Q: What does HSE06 on r2SCAN geometries give for an O atom (bonded to 2 In and 2 Zn; 1.91 Å from the defect) at interstitial H (charge -1; as a hydroxyl; nearest metals Zn at 2.4 Å, In at 2.4 Å, Zn at 2.4 Å, In at 2.5 Å and Zn at 2.9 Å) in amorphous mixed oxide of indium, gallium and zinc in the atomic proportions 5:1:6 (remark: such values missed their lab check; a learned potential made the glass; the structure isn't a minimum in HSE06; it may ionize in a larger cell; metals trap two of the electrons, and in HSE06 such forms are almost never as stable as charge +1)?
A: The nuclear quadrupole coupling constant C_Q of ¹⁷O is 4.25 MHz.

Q: What does r2SCAN+rVV10//rev-vdW-DF2 give for tmm ligand loss from adsorbed Ru(tmm)(CO)3, giving Ru(CO)3* + tmm* on Ru(10-15) precovered with 11.8 H per nm² (1.69 nm² cell, tmm: trimethylenemethane) (remark: the same calculation in rev-vdW-DF2 missed its lab check on clean surfaces' barriers)?
A: The Ea,app (from the gas-phase reactant) is -3.27 eV.